{"formula": "6-layer WS₂ (stacking AbA/CaC/AbA/CaC/AbA/BcB)", "case": "site letters run upward through the stack, cations lowercase and anions uppercase", "xc": "HSE06 on r2SCAN+rVV10 geometries", "remark": "not checked against measurements", "share of the conduction band minimum on layer 5 from the bottom [%]": 0.00, "share of the conduction band minimum on layer 6 from the bottom [%]": 0.00}
{"formula": "6-layer stack of BN in Ab Bc Ca Ab Ca Bc stacking", "case": "site letters run upward through the stack, cations lowercase and anions uppercase", "xc": "HSE06 on r2SCAN+rVV10 geometries", "remark": "not checked against measurements", "share of the conduction band minimum on layer 5 from the bottom [%]": 15, "share of the conduction band minimum on layer 6 from the bottom [%]": 5}
{"formula": "a 6-layer stack of MoS2 in AbA CaC AbA BcB AbA BcB stacking", "case": "sites lettered from the bottom, anions in capitals", "xc": "HSE06 on r2SCAN+rVV10 geometries", "remark": "not checked against measurements", "share of the conduction band minimum on layer 5 from the bottom [%]": 0.00, "share of the conduction band minimum on layer 6 from the bottom [%]": 0.00}